Calculations on Ru on Ga's site in zinc-blende GaP (space group F-43m) (charge +1, atom: P with 1 Ru at 2.27 Å and 3 Ga at 2.41 Å, 2.3 Å from the defect) with r2SCAN ΔSCF (remark: such values missed their lab check, which had only other elements; one k-point can split like atoms by about 0.3 eV) yield a P 2p BE shift vs. pristine crystal of 0.53 eV, an initial-state contribution to the P 2p core-level shift relative to the perfect crystal of 0.68 eV and a final-state contribution to the P 2p core-level shift relative to the perfect crystal of -0.15 eV.

With HSE06 hybrid DFT, we obtain for a near-interface P–H complex (P on the Si site) in Si2N2O/Si(001) (3.5 Å into the Si from interface 1) (remark: one site in one model; one charge is only metastable; includes a wider rearrangement of the stack; an unsure charge correction; this method missed its lab check) a thermodynamic charge-state transition energy (+1/0) from the top of the silicon valence band of 1.32 eV.

With RPBE//r2SCAN+rVV10, we obtain for the etch step (*Ge)2(*GeH)Ge• + FNO(g) → (*Ge)2(*GeH)GeF + NO(g) (the dangling bond taking F from FNO) on hydrogen-passivated Ge(100)-2×1 surface with one hydrogen atom on each dimer atom (1.28 nm² cell) (remark: r2SCAN+rVV10 missed its lab check on barriers; no saddle was found; semilocal DFT tends to lower or remove radicals' barriers; the barrier from the intact adsorbed state is unknown) an overall energy barrier (largest increase from any state to a subsequent one, including desorption) of 0.00 eV.

With PBEsol on rescaled r2SCAN geometries, we obtain for an additional H atom in a-Ru72B28 (mean over cells, without zero-point energy) (remark: the same calculation in r2SCAN missed its lab check on diffusion barriers; a learned potential made the glass) an energy of solution per solute atom at the most favorable site with respect to gas-phase H2 of -0.19 eV.

With harmonic transition-state theory on rev-vdW-DF2, we obtain for the reaction Ru(CH2CHCHCH2)(PhEt)* → Ru(PhEt)* + CH2CHCHCH2* on Ru(10-15) precovered with 5.9 NH per nm² (1.69 nm² cell, PhEt: ethylbenzene) (remark: this method missed its lab check on clean surfaces' barriers; the layer rearranges into a higher form than its reference, and a lower one may exist; the search may have missed a lower arrangement of the layer; may be too fast, as any rise to the separated fragments isn't counted) a 200 °C forward rate constant, log10(k/s⁻¹) of 7.9, a 300 °C forward rate constant, log10(k/s⁻¹) of 8.8, a 400 °C forward rate constant, log10(k/s⁻¹) of 9.4 and a base-10 logarithm of the reaction probability per incident gas molecule at 300 °C, if not blocked by the layer of 0.0.

Calculations on gaseous SnClBr (name: bromochlorotin) with G0W0@ωB97X-D3(BJ)//ωB97X-D3(BJ) (remark: not checked against measurements) yield an ionisation energy of occupied level 2, counted from the highest, degenerate levels grouped of 10.8 eV, an ionisation energy of occupied level 3, counted from the highest, degenerate levels grouped of 11.9 eV, an ionisation energy of occupied level 4, counted from the highest, degenerate levels grouped of 12.5 eV, an ionisation energy of occupied level 5, counted from the highest, degenerate levels grouped of 15.8 eV, an ionisation energy of occupied level 6, counted from the highest, degenerate levels grouped of 23.7 eV and an ionisation energy of occupied level 7, counted from the highest, degenerate levels grouped of 24.6 eV.

Calculations on a C atom (in C10H10LaO3; bonded to H, O and 2 C; one of 2 alike) of the adsorbed product of the step O-La(C5H5)2* + O3 → O-La(C5H5)(C5H5O3)* (earlier: LaCp3 binds at O-H and loses Cp as CpH) on α-cristobalite SiO2(101) surface with 4.9 single silanol groups per nm² (coverage 0.61 per nm²) with r2SCAN on r2SCAN+rVV10 geometries (remark: the product may have lower forms) yield a ground-state QTAIM charge of C of 0.41 e.

With r2SCAN+rVV10, we obtain for an O atom (in CH3O; bonded to C, and to Al of the surface; accepting an H bond from O) of reacted MeOH (split into CH3O (on Al) and H (on O)) on bare amorphous Al2O3 (coverage 0.90 per nm²) (remark: one small patch, and a learned potential made the glass; other products may be lower) an O–C bond length of 1.42 angstrom, an adsorbate–substrate bond distance d(O–Al) of 1.73 angstrom, a H···A hydrogen-bond length (accepted from O) of 1.58 angstrom and a z − z(top heavy atom of the adsorbate-free surface) of 0.7 angstrom.

Calculations on one Ne atom in glassy Zr2Al2O7 (at one cell's lowest site, centred 2.55 Å from the nearest atom of the undisturbed glass, closest contact Ne to O 2.59 Å) with r2SCAN on r2SCAN+rVV10 geometries (remark: not checked against measurements; a learned potential made the glass) yield an incorporation energy E_inc (free-gas reference, negative means bound) of 0.27 eV.

Calculations on Bi migration by the vacancy mechanism in Al3Sc (space group Pm-3m) (on Al's site, paired with a vacancy of Al) with RPBE on r2SCAN geometries (remark: not checked against measurements) yield a solute–vacancy binding enthalpy at 0 K (positive when the pair is bound) of 0.56 eV.

Calculations on an H atom (neighbours Ga at 1.59 Å (which has 3 O), Ga at 2.14 Å (2 O); nearest O at 2.64 and 2.88 Å) at an O vacancy holding one H (charge -1; as H on metal; the missing O was bonded to 3 Ga; nearest metals Ga at 1.5 Å, Ga at 2.1 Å, Ga at 2.4 Å, Ga at 3.7 Å and Ga at 3.8 Å) in non-crystalline In–Ga–Zn oxide with [In]:[Ga]:[Zn] = 1:4:1 with r2SCAN meta-GGA (remark: such values missed their lab check, which had only other elements; a learned potential made the glass; metals trap two of the electrons, and in HSE06 such forms are almost never as stable as charge +1) yield a ²H quadrupole coupling C_Q (eQV_zz/h) of 0.074 MHz and an EFG asymmetry parameter η of 0.07.

Calculations on a Ga atom (bonded to 4 O; 2.79 Å from the defect) at interstitial H (charge -1; as a hydroxyl; nearest metals Ga at 2.4 Å, Ga at 2.8 Å, Zn at 2.8 Å, In at 2.9 Å and In at 3.1 Å) in non-crystalline In–Ga–Zn oxide with [In]:[Ga]:[Zn] = 2:3:1 with r2SCAN meta-GGA (remark: such values missed their lab check; a learned potential made the glass; it may ionize in a larger cell; metals trap two of the electrons, and in HSE06 such forms are almost never as stable as charge +1; includes a lasting rearrangement of the glass; the sign means little, as η is near 1) yield a C_Q(⁷¹Ga) of 16.8 MHz and an EFG asymmetry parameter η of 0.96.